Calculated properties

Calculations on PbLu2I2 [R-3m] with r2SCAN+D3(BJ) yield a wavenumber of the lowest-lying optical phonon at the Brillouin zone centre (negative if imaginary) of 55.88 cm⁻¹.
Calculations on TiSi4C5 [P3m1] with GFN1-xTB (tight binding) yield a wavenumber of the lowest-lying optical phonon at the Brillouin zone centre (negative if imaginary) of 99.73 cm⁻¹.